Simulation summary

- GaGe2LiN4 [I-4, no. 82]: DFT (r2SCAN) incompressibility 169 GPa
- Ag2HgSiTe4 [Pc]: Boltzmann equation in r2SCAN fractional contribution of intermode tunnelling to κ_ph at room temperature from the phonon Boltzmann equation in r2SCAN 22.52 %, κ_L,max/κ_L,min at room temperature (r2SCAN, BTE) 1.15, minimum over directions of the lattice thermal conductivity κ_l at room temperature from r2SCAN Boltzmann transport 0.41 W m⁻¹ K⁻¹, mean relative phonon linewidth at room temperature (BTE, r2SCAN) 7.48 %, directionally averaged lattice thermal conductivity κ_L at room temperature from the r2SCAN phonon BTE 0.45 W m⁻¹ K⁻¹
- cubic Laves phase Be2Ta: DFT (PBEsol) G 124 GPa, Young's modulus (Y) 301 GPa
- Li4Os8Rh3 [P-3m1, no. 164]: a learned potential, on a structure that the potential relaxed and DFT didn't equilibrium volume V_0 from ML force field relaxation only (no DFT relaxation) 14.18 Å^3/atom, E_f (MLIP energy and geometry, not DFT-relaxed) 0.001 eV/atom, energy relative to competing phases from a machine-learning potential, on a geometry optimized with the potential but not with DFT 50 meV atom⁻¹